First-principles data

HfZrTi2Te8 (space group No. 12) by PET-OMat-S (machine-learned potential) (remark: doubtful: it includes the strain energy of another functional's geometry) -> ΔE_mix vs. P2/m ZrTiTe4 and P2/m HfTiTe4 -0.160 meV/atom